Simulation summary

the reaction H2O* → OH* + H* on Mo(110) precovered with 10.7 O per nm² (1.12 nm² cell) was studied in r2SCAN+rVV10//rev-vdW-DF2 (remark: the same calculation in rev-vdW-DF2 missed its lab check on clean surfaces' barriers; the layer has a lower arrangement that the search missed; counts from the reactant's rearranged layer; any barrier to entering the layer is left out), where its transition-state energy relative to the gas-phase reactant equals -0.14 eV.